Computed values

r²SCAN with HSE06 band edges predicts that interstitial Ni in hexagonal La2O3 (P-3m1) (in the growth that favours it most, with chemical potentials relative to the elements of 0 eV for Ni) (remark: a lower state may be missing; not checked against measurements) has a ΔH$_f$ (E$_F$ = E$_{VBM}$ + E$_g$/2) of 2.84 eV.
PBEsol ΔSCF on r²SCAN+rVV10 geometries predicts that a Cl atom (in ClH2Si; bonded to Si; accepting an H bond from O) of the adsorbed product of the step O-H* + SiH2Cl2 → O-SiH2Cl* + HCl on hydroxylated α-Al$_2$O$_3$(0001) termination with 15.3 μ-OH/nm² (adsorbed at an areal density of 0.73/nm²) (remark: its lab check passed, but had no case like this; the product may have lower forms) has a Cl 2p3/2 binding energy (referenced to the vacuum level of the adsorbate-free surface, calibrated to one measured line) of 204.27 eV.
r2SCAN meta-GGA gives a recoiling C atom in SiC (F-43m) (bonded to 4 Si, 184-atom cell at 0 K, kicked about 3° off [110], 33° from pointing at a bonded neighbour, on a line that passes 0.2 Å from the C atom 3.1 Å ahead, one trajectory after a recoil of 24.8 eV) (remark: not checked against measurements) a total formation energy of the relaxed residual defects of 7.70 eV.
LAK on r²SCAN geometries gives an In atom (bonded to 6 O at 2.07 to 2.41 Å) in amorphous multicomponent oxide with In, Ga and Zn cations in a mole ratio of 3:1:1 (no defects, quench #3) (remark: such values missed their lab check, which had only other elements; a learned potential made the glass; the sign means little, as η is near 1) a ¹¹⁵In NMR quadrupolar coupling parameter C_Q of -198 MHz.
r²SCAN+rVV10//rev-vdW-DF2 predicts that cyclo[C(CH2)CCHCHCH] adsorbed on Si-terminated PtSi(011) (axes b < a < c) (remark: the same calculation in rev-vdW-DF2 missed its lab check) has a formation energy relative to CH$_4$(g) and H$_2$(g) of 6.77 eV.
PBEsol ΔSCF on r²SCAN+rVV10 geometries gives a surface O atom (bonded to H and Si, and to Mg of the adsorbate; 0.4 Å below the adsorbate-free surface's top heavy atom) beside the adsorbed product of the step O-H* + O-Mg(C5H5)* → (O)2Mg* + CpH (earlier: MgCp2 binds at O-H and loses Cp as CpH) on amorphous SiO$_2$ bearing 4.1 OH groups per square nanometer (adsorbed at an areal density of 0.69/nm²) (remark: its lab check passed, but had no case like this; one small patch, and a learned potential made the glass; the surface is metastable, as it has a lower form; the product may have lower forms) an O 1s binding energy (referenced to the vacuum level of the adsorbate-free surface, calibrated to one measured line) of 540.43 eV and a XPS chemical shift of O 1s from the substrate component of 2.27 eV.
rev-vdW-DF2 gives cyclic CH(SiCl$_2$)CHCHCHCH adsorbed on Si-terminated TaSi$_2$(10-12) a shortest Si–Ta bond length between adsorbate and surface of 2.66 Å, a shortest bond between an Si atom of the adsorbate and an Si atom of the surface of 2.92 Å, a shortest Cl–Ta bond length between adsorbate and surface of 2.69 Å, a shortest C–Si bond length between adsorbate and surface of 1.93 Å, a shortest C–Ta bond length between adsorbate and surface of 2.77 Å and a longest Cl-Si bond length in the adsorbate of 2.25 Å.
r²SCAN+rVV10 on rescaled rev-vdW-DF2 geometries predicts that N in place of one Ti atom 2.2 Å below the TiN(100) surface (structural relaxation displaces nitrogen from the site) (remark: the same calculation in rev-vdW-DF2 missed its lab check on pure metals) has a substitution energy E$_{sub}$ with NH$_3$ gas minus 3/2 H$_2$ as the N reservoir and solid Ti as the Ti reservoir of 5.04 eV.
PBE0-D3(BJ)//ωB97X-D3(BJ) predicts that dissociative electron ionisation of an isolated FCN molecule giving neutral CN, F⁺ and 2 outgoing electrons (parent molecule: cyanogen fluoride) has a thermodynamic threshold energy at 0 K of 22.84 eV.
harmonic transition-state theory on rev-vdW-DF2 predicts that SiF$_2$N(CH$_3$)$_2$* → SiFN(CH$_3$)$_2$* + F* on the Si-terminated Mo$_3$Si(110) surface (remark: this method missed its lab check on barriers) has a lg(k$_{fwd}$/s⁻¹) at 200 °C of 5.0, a lg(k$_{fwd}$/s⁻¹) at 300 °C of 6.4, a lg(k$_{fwd}$/s⁻¹) at 400 °C of 7.3 and a log10 of the backward rate constant in site⁻¹ s⁻¹ at 300 °C and unit coverages of 9.8.
r²SCAN+rVV10 gives one Y atom on a freestanding ML h-BN membrane with a single B-site vacancy (V_B) (remark: not checked against measurements; leaving the opening costs more) a cross-layer diffusion barrier starting at the landing site of 3.36 eV.
PBEsol ΔSCF on r²SCAN geometries gives an N atom (bonded to 5 Ti at 2.01 to 2.12 Å; 3.0 Å from the defect's centre; 2.2 Å into the electrode from the electrode's outer plane) at F on N's site (in the electrode's outer plane) in a stack of amorphous HfO2 between TiN(001) electrodes with 5.2 more O per nm² (remark: atoms' shifts narrowly missed their lab check; one small model of the interface; the stack has a lower, rebuilt form; includes a wider rearrangement of the stack; atoms move off their sites) a XPS binding-energy shift of N 1s from the same atom's defect-free value of -0.44 eV, a N 1s core-level shift in the initial-state approximation, with respect to the same atom in the absence of the defect of -0.42 eV and a final-state contribution to the N 1s core-level shift relative to the same atom without the defect of -0.02 eV.